First-principles data

Calculations on the gas-phase ion-pair formation e⁻ + InMe(OSiH3) → In(OSiH3)⁺ + CH3⁻ + e⁻ with ωB97M-V//ωB97X-D3(BJ) (remark: not checked against measurements) yield an Eth (thermochemical, 0 K) of 9.82 eV.
Calculations on a Zn atom (bonded to 5 O at 1.96 to 2.12 Å) in amorphous Ga-Zn oxide (Ga:Zn = 5:1) (defect-free, quenched sample 1) with r²SCAN with semicore states (remark: such values missed their lab check; a learned potential made the glass) yield a C_Q(⁶⁷Zn) of 28.3 MHz.
With r²SCAN+rVV10, we obtain for Y(MeCp)3 adsorbed on α-cristobalite SiO2(101) with 4.9 single silanols per nm² (undissociated, 0.61 molecules/nm²) (remark: this method missed its lab check) an adsorption energy (negative if bound) of -1.50 eV.
Calculations on Bi-doped SnO2 (P42/mnm, 6.25% of Sn sites substituted, 1.7×10²¹ cm⁻³) (periodic array of neutral dopants, at the undoped r2SCAN lattice, site symmetry mmm) with r²SCAN (remark: not checked against measurements) yield an interatomic distance from Bi averaged over its first nearest neighbors (1NN) of 2.171 Å, a smallest interatomic separation between Bi and its nearest neighbors (NN) of 2.157 Å, a longest Bi nearest-neighbor bond length of 2.178 Å, a distance of Bi from the ideal lattice position of 0.00 Å, a magnetic moment per dopant atom of 0.93 Bohr magnetons and an average first-shell distance around the replaced atom in the undoped lattice of 2.064 Å.
With r²SCAN-D4//PBE0-D3(BJ), we obtain for the gas-phase reaction NbF4(OtBu) → NbF4 + OtBu (remark: not checked against measurements) a bond dissociation enthalpy (BDE) at 298 K of 397.8 kJ/mol.
Calculations on the gas-phase dissociation GeMe2Cl2 → GeMeCl2 + CH3 with B2GP-PLYP-D3(BJ)//ωB97X-D3(BJ) (remark: not checked against measurements) yield a dissociation energy at 0 K of 3.35 eV.
Calculations on Cu replacing Ni in β-NiAl with RPBE (remark: not checked against measurements) yield a V_rel of 2.2 Å^3, a formation energy sensitivity to equibiaxial tensile strain in the (001) plane, ∂E_form/∂ε of -14 meV/% and a ∂E_form/∂ε for [100] uniaxial loading with free lateral relaxation, tensile strain positive of -4 meV/%.
With r²SCAN on HSE06 geometries, we obtain for O replacing N paired with an Al-site vacancy in AlN (charge +1, spin 3/2, about Cs symmetry, nucleus: Al with 4 N at 1.87 to 1.88 Å, 1.88 Å from the atom with the most spin, mean of 2 alike, the higher in isotropic coupling's size of 2 such) (remark: a state with opposed spins is lower; the ground state is unsure; the isotropic part lacks core polarization) an isotropic ²⁷Al HFCC of -9.98 MHz and a b(²⁷Al) = (A∥ − A_iso)/2 of 0.33 MHz.
With HSE06, we obtain for C on S's site beside a vacancy of S in the same plane in free-standing monolayer 2H-MoS2 (remark: not checked against measurements) a formation energy when neutral (from graphite and α-S) of 6.96 eV.
With r²SCAN, we obtain for wurtzite Al0.75Sc0.25N co-doped with Zn (4.17% of cation sites) and Zr (4.17% of cation sites) (stress-free, Al32Sc12Zr2Zn2N48 SQS supercell, one configuration, monodomain) (remark: the same calculation in r2SCAN+rVV10 missed its lab check) a piezoelectric coefficient d33 of 16.5 pm/V, a piezoelectric coefficient d31 of -6.1 pm/V, a piezoelectric coefficient d15 of -2.9 pm/V and a clamped-film piezoelectric coefficient d33,f along c of 9.76 pm/V.
Calculations on Ge substituting for N at an IDB*-type inversion domain boundary on (10-10) in GaN in P63mc (in the q = -1 charge state) with r²SCAN yield a Bader charge of Ge at the site nearest the fault plane of -0.91 e, a distance between germanium and its closest atom, for Ge on the site nearest the fault plane of 2.196 Å, a Bader charge of Ge far from the fault of -0.81 e and a dNN(Ge) far from the fault of 2.207 Å.
With r²SCAN+rVV10//rev-vdW-DF2, we obtain for the reaction 6 RuSi(s) + Ru3(CO)12(g) → 6 SiO2(s) + 9 Ru(s) + 12 C(s) (remark: this method missed its lab check, putting depositions too far uphill) a reaction energy (electronic) of -29.82 eV, a reaction free energy at 200 °C with each gas at 1 bar of -26.29 eV, a reaction free energy at 300 °C with each gas at 1 bar of -25.62 eV and a reaction free energy at 400 °C with each gas at 1 bar of -24.93 eV.
With r²SCAN, we obtain for N in an interstitial site at the commensurate NiAl(110)/3C-SiC(111) interface with Si termination on the SiC side (one impurity atom per 1.16 nm², near-coincidence match of 10:14 surface cells, in-plane rotation 10.9°, misfit accommodated by straining SiC 1.4% and -0.6%) (remark: this method missed its lab check; an idealized interface, with no sites tried inside the SiC; includes a transfer of charge that parted faces wouldn't have) a solute-induced change in the work of separation per solute atom in the Rice-Wang model, solute on the SiC side after fracture (negative = embrittling) of 0.26 eV and a ΔW_sep (solute on the SiC fracture surface) of 0.04 J/m2.
With HSE06 (partly with r²SCAN force constants) + T-matrix, we obtain for Te replacing C in 4H-SiC (4H structure, k site of the C sublattice, defect charge +2) (remark: not checked against measurements; the defect's scattering is probably a little low; a weak resonance can come from the cell's size; from a small supercell, whose images affect the defect strongly) a resonance frequency for phonon scattering of 3.6 THz.
With r²SCAN+SOC + Boltzmann transport with a constant mean free path, we obtain for Ta5Ni4P4 in I4/m (r2SCAN structure) (remark: the same calculation in r2SCAN missed its lab check) a Hall carrier density at 295 K from the absolute value of the average Hall coefficient of 2.85 ×10²² cm⁻³ and a μH/λ at 295 K (mean free path λ in nm) of 0.848 cm2/V·s.
Calculations on Hf0.5Zr0.5O2 + 25 at.% Ge (cation basis), orthorhombic Pbca, antipolar (zero stress, one Hf12Zr12Ge8O64 special quasirandom structure (SQS)) with r²SCAN+rVV10 yield an effective coordination number around Ge of 5.1, an average bond length of Ge of 1.876 Å, an effective coordination number around Hf of 6.6, an average bond length of Hf of 2.123 Å, an effective coordination number around Zr of 6.6 and an average bond length of Zr of 2.139 Å.